Simulation summary

| Formula | Symmetry | System | Functional | Result |
|---|---|---|---|---|
| Ca2GaSnN | P21/m | - | r2SCAN | incompressibility 54 GPa |
| tetragonal Rb8Na16Sb7PSe32 | #121 | - | HSEsol | cell volume per atom 31.1 Å3/atom |
| cubic Fe13Co3(110) | #221 | - | r2SCAN | surface energy per unit area 2.60 J/m2 |
| Ag2MgGeTe4 | I-4 | carriers: holes | HSE06 with spin-orbit coupling where it matters, averaged at 300 K, over all directions | avg. mh* at the HSE06 level 0.50 m0 |